DFT results

Crystal	Symmetry	Functional	Volume [Å³/atom]
BaNiCrS3	#63	r²SCAN	20
TaMo4Sb4	#87	r²SCAN	20
Sn5I12	#149	r2SCAN+rVV10	41
P4N2H4S5	#1	r2SCAN+D4	18